First-principles data

Within HSE06, a complex of a tungsten-for-hafnium substitution and an aluminum-for-zirconium substitution (W_Hf–Al_Zr) in ordered Hf0.5Zr0.5O2 (Pc) (polar orthorhombic phase, Hf and Zr in alternate (001) planes, charge -1, spin 1, about C1 symmetry, nucleus: Hf with 7 O at 2.05 to 2.25 Å, 3.53 Å from the atom with the most spin) (remark: hardly checked against measurements for such a metal; the isotropic part lacks core polarization) is found to have a principal ¹⁷⁷Hf hyperfine value (smallest in size) of 4.32 MHz, a principal ¹⁷⁷Hf hyperfine value (middle in size) of 4.54 MHz and a principal ¹⁷⁷Hf hyperfine value (largest in size) of 5.34 MHz.
Within HSE06, a complex of a tin-for-hafnium substitution and a silicon-for-hafnium substitution (Sn_Hf–Si_Hf) in baddeleyite-type hafnia (charge -1, spin 1/2, about C1 symmetry, nucleus: Hf with 7 O at 2.05 to 2.26 Å, 4.02 Å from the atom with the most spin) (remark: this charge is never the stable one; the isotropic part lacks core polarization) is found to have a principal ¹⁷⁷Hf hyperfine value (smallest in size) of 8.79 MHz, a principal ¹⁷⁷Hf hyperfine value (middle in size) of 9.13 MHz and a principal ¹⁷⁷Hf hyperfine value (largest in size) of 12.5 MHz.